[r2SCAN] titanium disilicide in Cmcm, interstitial F diffusion, at the highest saddle for diffusion in three dimensions, F next to 2 Si and 2 Ti: shortest fluorine-silicon distance = 1.90 Å, shortest fluorine-titanium distance = 2.06 Å, shortest distance from F to any Si site of the undistorted host lattice = 1.54 Å, F hop length = 2.27 Å
[r2SCAN] nickel monosilicide in Pnma, F interstitial defect, another low site, F next to 1 Si and 3 Ni, 1.02 Å from the nearest ideal Si site: shortest fluorine-silicon distance = 1.68 Å, shortest fluorine-nickel distance = 2.01 Å
[r2SCAN] F at the asymmetric 60° grain boundary (-9 3 4)/(-5 -1 20) in C11b MoSi2, lowest arrangement found, 3.32 solute atoms per nm² (remark: the solute changed the boundary's structure; a lower structure may exist): minimum F-Si internuclear distance = 1.63 Å, average Bader charge of the fluorine solutes = -0.90 e, ⟨V_Voronoi⟩ of solute F = 12.7 Å3